Calculated properties

LuYCs2S4 (P-3m1) by GGA-PBEsol -> elastic constant C33 94.64 GPa, elastic constant C44 26.56 GPa, Poisson's ratio (Hill average) 0.249, longitudinal speed of sound in a polycrystal 4.090 km/s, transverse speed of sound in a polycrystal 2.364 km/s, elastic Debye temperature 259.6 K
ZnCN2 (R-3m) by GGA-PBEsol -> elastic constant C33 412.7 GPa, elastic constant C44 10.43 GPa, Poisson's ratio (Hill average) 0.378
Al2BiSe (R-3m) by HSE -> elastic constant C33 90.22 GPa, elastic constant C44 32.33 GPa, Poisson's ratio (Hill average) 0.323, longitudinal speed of sound in a polycrystal 3.930 km/s, transverse speed of sound in a polycrystal 2.008 km/s, elastic Debye temperature 236.6 K
CuLaAg (P4/nmm) by GGA-PBEsol -> elastic constant C33 84.85 GPa, elastic constant C44 25.20 GPa, Drude plasma energy (mean over directions) 4.170 eV, Drude plasma energy (in the basal plane) 4.545 eV, Drude plasma energy (along c) 3.295 eV, resistivity times mean free path, ρλ (mean over directions) 11.00 10⁻¹⁶ Ω m²
TaVCSe2 (P3m1) by rVV10 -> elastic constant C33 71.69 GPa, elastic constant C44 17.22 GPa, Poisson's ratio (Hill average) 0.242
NbLu2LiO6 (R3) by GGA-PBEsol -> elastic constant C33 73.75 GPa, elastic constant C44 52.28 GPa, Poisson's ratio (Hill average) 0.201, longitudinal speed of sound in a polycrystal 4.447 km/s, transverse speed of sound in a polycrystal 2.721 km/s, elastic Debye temperature 385.9 K
PbInS3 (P-31m) by rVV10 -> elastic constant C33 29.63 GPa, elastic constant C44 4.80 GPa, Poisson's ratio (Hill average) 0.333
BeZn3S4 (I-42m) by GGA-PBEsol -> elastic constant C33 116.8 GPa, elastic constant C44 54.77 GPa, highest zone-centre vibration of the computed cell 530.7 cm⁻¹, Poisson's ratio (Hill average) 0.290, longitudinal speed of sound in a polycrystal 5.945 km/s, transverse speed of sound in a polycrystal 3.235 km/s
GaV3C2 (P63/mmc) by GGA-PBEsol -> elastic constant C33 380.6 GPa, elastic constant C44 167.8 GPa, Poisson's ratio (Hill average) 0.213, longitudinal speed of sound in a polycrystal 8.157 km/s, transverse speed of sound in a polycrystal 4.928 km/s, elastic Debye temperature 737.8 K
Ge5SnN8 (R-3m) by GGA-PBEsol -> elastic constant C33 467.3 GPa, elastic constant C44 137.2 GPa, Poisson's ratio (Hill average) 0.219, Vickers hardness (empirical estimate) 22.74 GPa, longitudinal speed of sound in a polycrystal 7.899 km/s, transverse speed of sound in a polycrystal 4.739 km/s
Ba2Mg3Si (R-3m) by HSE -> elastic constant C33 53.04 GPa, elastic constant C44 21.62 GPa, Poisson's ratio (Hill average) 0.223, longitudinal speed of sound in a polycrystal 4.045 km/s, transverse speed of sound in a polycrystal 2.416 km/s, elastic Debye temperature 257.4 K
RuPdSrGe2 (I-4m2) by HSE -> elastic constant C33 101.8 GPa, elastic constant C44 64.23 GPa, Poisson's ratio (Hill average) 0.221, longitudinal speed of sound in a polycrystal 4.737 km/s, transverse speed of sound in a polycrystal 2.837 km/s, elastic Debye temperature 348.9 K
Pb2RhRuBa2 (P-4m2) by r²SCAN -> elastic constant C33 38.22 GPa, elastic constant C44 10.40 GPa, Poisson's ratio (Hill average) 0.276, longitudinal speed of sound in a polycrystal 2.738 km/s, transverse speed of sound in a polycrystal 1.524 km/s, elastic Debye temperature 162.8 K
Ga2Cu4Zr3 (P-62m) by HSE -> elastic constant C33 180.9 GPa, elastic constant C44 99.25 GPa, Poisson's ratio (Hill average) 0.268, longitudinal speed of sound in a polycrystal 5.392 km/s, transverse speed of sound in a polycrystal 3.038 km/s, elastic Debye temperature 397.6 K
KCdP (P-6m2) by GGA-PBEsol -> elastic constant C33 38.45 GPa, elastic constant C44 10.82 GPa, Poisson's ratio (Hill average) 0.254, longitudinal speed of sound in a polycrystal 4.040 km/s, transverse speed of sound in a polycrystal 2.320 km/s, elastic Debye temperature 254.2 K
V2Ta2CN3 (P3m1) by GGA-PBEsol -> elastic constant C33 852.2 GPa, elastic constant C44 204.4 GPa, Poisson's ratio (Hill average) 0.227, longitudinal speed of sound in a polycrystal 7.580 km/s, transverse speed of sound in a polycrystal 4.506 km/s, elastic Debye temperature 696.1 K
TaW6 (R-3m) by GGA-PBEsol -> elastic constant C33 492.2 GPa, elastic constant C44 156.4 GPa, Poisson's ratio (Hill average) 0.292, longitudinal speed of sound in a polycrystal 5.136 km/s, transverse speed of sound in a polycrystal 2.783 km/s, elastic Debye temperature 367.6 K
Zr2GeN (P63/mmc) by GGA-PBEsol -> elastic constant C33 269.0 GPa, elastic constant C44 122.1 GPa, Poisson's ratio (Hill average) 0.285, longitudinal speed of sound in a polycrystal 6.243 km/s, transverse speed of sound in a polycrystal 3.423 km/s, elastic Debye temperature 455.9 K
LiCsS (P63/mmc) by GGA-PBEsol -> elastic constant C33 52.44 GPa, elastic constant C44 16.37 GPa, Poisson's ratio (Hill average) 0.230, longitudinal speed of sound in a polycrystal 3.745 km/s, transverse speed of sound in a polycrystal 2.219 km/s, elastic Debye temperature 244.6 K
AgIr2Cd3 (P4/mmm) by HSE -> elastic constant C33 154.0 GPa, elastic constant C44 76.30 GPa, Poisson's ratio (Hill average) 0.342
SnBa4P (P4/mmm) by GGA-PBEsol -> elastic constant C33 53.20 GPa, elastic constant C44 5.74 GPa, Drude plasma energy (mean over directions) 1.940 eV, Drude plasma energy (in the basal plane) 1.915 eV, Drude plasma energy (along c) 1.988 eV, resistivity times mean free path, ρλ (mean over directions) 38.45 10⁻¹⁶ Ω m²
V2TiN (P4/nmm) by GGA-PBEsol -> elastic constant C33 380.4 GPa, elastic constant C44 59.49 GPa, Poisson's ratio (Hill average) 0.330, longitudinal speed of sound in a polycrystal 7.619 km/s, transverse speed of sound in a polycrystal 3.839 km/s, elastic Debye temperature 569.8 K
ZnSr2Ba2 (P4/mmm) by GGA-PBEsol -> elastic constant C33 29.61 GPa, elastic constant C44 6.93 GPa, Drude plasma energy (mean over directions) 2.225 eV, Drude plasma energy (in the basal plane) 2.198 eV, Drude plasma energy (along c) 2.279 eV, resistivity times mean free path, ρλ (mean over directions) 29.42 10⁻¹⁶ Ω m²
VW3C4 (P-6m2) by GGA-PBEsol -> elastic constant C33 910.7 GPa, elastic constant C44 239.3 GPa, Poisson's ratio (Hill average) 0.234, longitudinal speed of sound in a polycrystal 7.209 km/s, transverse speed of sound in a polycrystal 4.246 km/s, elastic Debye temperature 650.1 K
AlSc2O (P63/mmc) by GGA-PBEsol -> elastic constant C33 220.7 GPa, elastic constant C44 91.84 GPa, Poisson's ratio (Hill average) 0.209, longitudinal speed of sound in a polycrystal 7.889 km/s, transverse speed of sound in a polycrystal 4.787 km/s, elastic Debye temperature 633.9 K
ZnMgBa6S8 (R32) by HISS+SOC -> elastic constant C33 75.77 GPa, elastic constant C44 20.96 GPa, Poisson's ratio (Hill average) 0.268, longitudinal speed of sound in a polycrystal 4.321 km/s, transverse speed of sound in a polycrystal 2.433 km/s, elastic Debye temperature 261.3 K
Al2Rh3Mo (P4/mmm) by GGA-PBEsol -> elastic constant C33 354.4 GPa, elastic constant C44 159.6 GPa, Poisson's ratio (Hill average) 0.263, longitudinal speed of sound in a polycrystal 6.681 km/s, transverse speed of sound in a polycrystal 3.788 km/s, elastic Debye temperature 526.8 K
Ga2Ir2La (I4/mmm) by HSE -> elastic constant C33 186.7 GPa, elastic constant C44 59.09 GPa, Poisson's ratio (Hill average) 0.277, longitudinal speed of sound in a polycrystal 4.275 km/s, transverse speed of sound in a polycrystal 2.373 km/s, elastic Debye temperature 295.9 K
K2RbCsOI2 (I4mm) by GGA-PBEsol -> elastic constant C33 22.72 GPa, elastic constant C44 1.97 GPa, Poisson's ratio (Hill average) 0.315
Ta2SiC (P63/mmc) by r²SCAN -> elastic constant C33 381.5 GPa, elastic constant C44 217.4 GPa, Poisson's ratio (Hill average) 0.279, longitudinal speed of sound in a polycrystal 5.724 km/s, transverse speed of sound in a polycrystal 3.167 km/s, elastic Debye temperature 438.9 K
RbClF (I4/mmm) by GGA-PBEsol -> elastic constant C33 60.70 GPa, elastic constant C44 4.53 GPa, Poisson's ratio (Hill average) 0.317, longitudinal speed of sound in a polycrystal 3.259 km/s, transverse speed of sound in a polycrystal 1.689 km/s, elastic Debye temperature 194.4 K
TaLiSe3 (R3c) by GGA-PBEsol -> elastic constant C33 94.89 GPa, elastic constant C44 15.96 GPa, Poisson's ratio (Hill average) 0.315, longitudinal speed of sound in a polycrystal 3.503 km/s, transverse speed of sound in a polycrystal 1.822 km/s, elastic Debye temperature 218.9 K